According to DFT-HSE06, a nearest-neighbor Y_Ge–P_Ge pair in α-quartz germania (P3121, No. 152) (lowest formation energy configuration for each q) (remark: not checked against measurements) has a relaxation volume of the defect with charge 0 of 18.3 Å^3, a formation energy sensitivity to equibiaxial tensile strain in the (001) plane for the defect with charge 0, ∂E_form/∂ε of -70 meV/%, a strain derivative of the defect formation energy for uniaxial stress along [100] (tensile strain positive), charge state 0, minimum over defect orientations of -64 meV/% and a highest slope of formation energy vs. tensile strain among defect orientations, uniaxial stress along [100], charge 0 of 41 meV/%.
At the DD-PBE0 level, O_i in a-In-Ga-Zn-O (In:Ga:Zn = 1:3:2) (site hosting a peroxide anion at net defect charge 0, cation–O distances 1.92 Å (Ga) and 2.12 Å (Zn) for one atom, 1.89 Å (Ga) and 2.00 Å (Zn) for the other) (remark: a learned potential made the glass; not checked against measurements, and a related check on crystals missed; a single hole may be bound too weakly; one site in one model; includes a lasting rearrangement of the glass) shows an effective correlation energy U of -0.85 eV.
According to r2SCAN ΔSCF, a Ga atom (with a share of the trapped electrons; neighbours O at 1.89, 1.90 and 1.93 Å; nearest metal Ga at 2.63 Å; 1.65 Å from the defect) at an O vacancy (charge 0; the missing O was bonded to 3 Ga; nearest metals Ga at 1.6 Å, Ga at 1.7 Å, Ga at 2.3 Å, Ga at 3.2 Å and Ga at 3.3 Å) in amorphous Ga-Zn oxide (Ga:Zn = 5:1) (remark: not checked against measurements; a learned potential made the glass; includes a lasting rearrangement of the glass) has a Ga 2p chemical shift in binding energy, referenced to the average of all Ga sites in the defect-free film of -0.31 eV.
According to HSE06 + transition-state theory with r2SCAN prefactors, H_i in a-In-Ga-Zn-O (In:Ga:Zn = 2:3:1) (simulation cell of 174 atoms, sample ID 3) (remark: a learned potential made the glass; the activation energy is too high, to judge by measurements) has a defect diffusivity at 100 °C in charge state +1, as log10(D in cm²/s) of -16.4.
At the r2SCAN+rVV10 level, gallium-doped rocksalt Zn0.67Mg0.33O, dopant site fraction 4.17%, compensating cation-vacancy site fraction 2.08% (fully relaxed Zn29Mg16Ga2O48 supercell, one special quasi-random structure) shows an average Bader charge per Zn atom of 1.33 e, an average Bader charge per Mg atom of 1.75 e, an average Bader charge per Ga atom of 1.96 e and an average Bader charge per O atom of -1.47 e.
At the HSE06 (partly with r2SCAN force constants) + T-matrix and Boltzmann transport level, Fe on C's site in 4H-SiC (P63mc) (4H polytype, quasi-cubic (k) C site, charge +1, 1 unpaired electron, Fe relaxed off the site, like an interstitial beside a vacancy, no free-carrier scattering, averaged over directions) (remark: the same calculation in r2SCAN missed its lab check on dopants that give free carriers; the defect's scattering is probably a little low; leaves out scattering by the defect's spin or reorientation; may not be converged in the phonon mesh; rough, as it's largely extrapolated to long waves; from a small supercell, whose images affect the defect strongly) shows a lattice thermal conductivity at 300 K for a defect concentration of 1 × 10²¹ cm⁻³ of 60.9 W/m·K.
At the r2SCAN molecular dynamics level, the recoil ejection of AlF from the surface of (111)-oriented aluminum with 14.5 × 10¹⁴ fluorine atoms/cm² added to its bare surface (E_kick = 8.315 eV away from the surface along its normal, on AlF as a whole, single run, 1 Al-Al and 4 Al-F anchoring bonds, Al 1.46 Å below the topmost atom, 0.83 nm² cell, 0 K) shows an increase in potential energy at t = 9 fs of 1.56 eV, an increase in potential energy at t = 20.97 fs of 4.14 eV, an increase in potential energy at t = 34.83 fs of 4.77 eV, an increase in potential energy at t = 55.68 fs of 4.89 eV, an increase in potential energy at t = 79.76 fs of 5.49 eV and an increase in potential energy at t = 105.59 fs of 5.28 eV.
According to rev-vdW-DF2, a cluster of 4 Sn atoms on a single layer of 1T-HfS2 (lowest total energy among the structures sampled, no cluster-surface reaction) (remark: the same calculation in r2SCAN+rVV10 missed its lab check; the program warned about an electronic state) has a binding energy per atom relative to free atoms (positive = bound) of 2.72 eV.